Calculated properties

rev-vdW-DF2 predicts that the (110) surface of CuSn4 in Ccce (11.1 Å slab) (remark: doubtful: it includes the strain energy of another functional's geometry) has a specific surface energy of 0.6 J m⁻².
In experiments on Ni (Fm-3m), the mean surface energy is 2.28 J/m². PBEsol gives the (001) surface of Ni in Fm-3m (3.5 Å film) (remark: doubtful: it includes the strain energy of another functional's geometry) a specific surface energy of 2.6 J m⁻².
PBEsol gives the (100) surface of Ti4CN in I-4m2 (6.2 Å slab) a specific surface energy of 2.1 J m⁻².
As measured, Al2O3 (phase not stated) has a mean surface energy of 0.905 J/m² (face). r²SCAN gives the (11-20) surface of Al2O3 in R3m (4.5 Å slab) a specific surface energy of 1.7 J m⁻².
SevenNet-l3i5 (machine-learned potential) gives the (11-20) surface of WC-type VN in P-6m2 (5.4 Å slab) a specific surface energy of 2.8 J m⁻².
SevenNet-l3i5 (machine-learned potential) predicts that the (10-10) surface of NiAs-type MgTe in P63/mmc (10.9 Å film) has a specific surface energy of 0.3 J m⁻².
PBEsol predicts that the (100) surface of CdBiS2Br in C2/m (19.9 Å slab) (remark: doubtful: it includes the strain energy of another functional's geometry) has a specific surface energy of 0.5 J m⁻².
PET-OMat-S (machine-learned potential) gives the (100) surface of W2MoSi6 in Fmmm (9.1 Å slab) a specific surface energy of 2.0 J m⁻².
revPBE predicts that the (110) surface of chalcopyrite AgGaS2 in I-42d (8.0 Å slab) (remark: doubtful: it includes the strain energy of another functional's geometry) has a specific surface energy of 0.2 J m⁻².
vdW-DF gives the (001) surface of FeSi-type PtGa (5.0 Å slab) (remark: doubtful: it includes the strain energy of another functional's geometry) a specific surface energy of 0.9 J m⁻².
MACE-MPA-0 (machine-learned potential) gives the (100) surface of Nb3B2 in P4/mbm (9.2 Å slab) a specific surface energy of 2.7 J m⁻².
When MgO (Fm-3m) is measured, the mean surface energy is 1 J/m² (298 K, in vacuum or inert gas). r²SCAN+D3(BJ) predicts that the (10-10) surface of wurtzite MgO (14.3 Å slab) (remark: doubtful: it includes the strain energy of another functional's geometry) has a specific surface energy of 1.7 J m⁻².
PET-OMat-S (machine-learned potential) gives the (11-20) surface of Sr2PtAgAs2 in P-6m2 (8.7 Å film) a specific surface energy of 0.8 J m⁻².
LDA gives the (110) surface of MnS in Fm-3m (6.8 Å slab) a specific surface energy of 1.0 J m⁻².
PBE gives the (100) surface of monoclinic Ga2O3 (6.0 Å slab) (remark: doubtful: it includes the strain energy of another functional's geometry) a specific surface energy of 0.4 J m⁻².
SevenNet-l3i5 (machine-learned potential) predicts that the (110) surface of ordered Mg0.5Cd0.5S in P4/mmm (13.3 Å slab) has a specific surface energy of 0.3 J m⁻².